Calculated properties

Calculations on an ordered monolayer of the carboxylic acid C13H26O2 (R-COOH → RCOO* + ½ H2, R = dodecyl) on pristine Mo(110) with BEEF-vdW on rev-vdW-DF2 geometries (remark: not checked against measurements; a small difference, which magnifies errors; at one density or more, a carboxylate has bent over, and binds through its carbon too) yield an energy change per molecule added on taking the packing density from 3.58 to 4.09 per nm² (negative if energy is released) of -1.1 eV and an energy change per molecule added on taking the packing density from 4.09 to 4.77 per nm² (negative if energy is released) of -2.6 eV.